Calculated properties

r2SCAN gives hexagonal LaAuSn intermetallic in P-6m2, hexagonal (NSP calculation) a density of 9.42 g/cm³, a cohesive energy of 4.45 eV/atom and a states at Fermi level of 0.711 per eV per atom.
r²SCAN+rVV10 predicts that rhombohedral CeBiSe2F2 in R-3m, rhombohedral has a density of 6.43 g/cm³, an energy above competing phases of 54 meV/atom and a cohesive energy of 4.77 eV/atom.
r²SCAN+U gives monoclinic MgV2O6 (magnesium vanadium oxide) in C2, monoclinic a density of 1.83 g/cm³.
r²SCAN+rVV10 predicts that tetragonal KSr2Cl5 (potassium strontium chloride) in I4/mcm, tetragonal has a density of 3.04 g/cm³, an energy above competing phases of 46 meV/atom and a cohesive energy of 4.16 eV/atom.
r²SCAN+U+rVV10 gives O3-NaCrO2 a density of 4.42 g/cm³ and an energy above competing phases of -166 meV/atom.
r2SCAN gives monoclinic TlZnVO4 (thallium zinc vanadium oxide) in Cc, monoclinic a density of 5.47 g/cm³ and a cohesive energy of 4.80 eV/atom.
r2SCAN gives monoclinic Li2Ti3O6 (lithium titanium oxide) in C2/m, monoclinic a density of 3.84 g/cm³, an energy above competing phases of 63 meV/atom, a cohesive energy of 6.07 eV/atom and a states at Fermi level of 0.27 per eV per atom.
r2SCAN predicts that NiGaO(PO4) in C2/c has a density of 4.70 g/cm³ and a cohesive energy of 5.17 eV/atom.
r2SCAN predicts that Ta2Nb6Os7B2 in Cmmm has a density of 14.98 g/cm³, an energy above competing phases of 61 meV/atom, a cohesive energy of 7.63 eV/atom and a states at Fermi level of 0.79 per eV per atom.
r2SCAN predicts that hexagonal Pa2InC (protactinium indium carbide) in P63/mmc, hexagonal has a density of 11.58 g/cm³, an energy above competing phases of 37 meV/atom, a cohesive energy of 6.03 eV/atom and a states at Fermi level of 1.11 per eV per atom.
r²SCAN+rVV10 gives trigonal CuScTi2S6 (copper scandium titanium sulfide) in P-31m, trigonal a density of 3.67 g/cm³ and a cohesive energy of 5.14 eV/atom.
r2SCAN gives hexagonal K3P (potassium phosphide) in P63/mmc, hexagonal a density of 1.76 g/cm³, an energy above competing phases of -47 meV/atom and a cohesive energy of 1.83 eV/atom.
r2SCAN predicts that trigonal LiCaYF6 (lithium calcium yttrium fluoride) in P-3, trigonal has a density of 4.04 g/cm³, an energy above competing phases of 21 meV/atom and a cohesive energy of 5.55 eV/atom.
r²SCAN+rVV10 gives NaH2BS3O12 in P1 a density of 2.49 g/cm³, an energy above competing phases of 20 meV/atom and a cohesive energy of 4.49 eV/atom.
PBEsol gives UON in F-43m a density of 12.15 g/cm³ and a states at Fermi level of 1.12 per eV per atom.
PBE gives rhombohedral NaSiH3 in R3m, rhombohedral a density of 1.21 g/cm³, an energy above competing phases of 65 meV/atom and a cohesive energy of 2.50 eV/atom.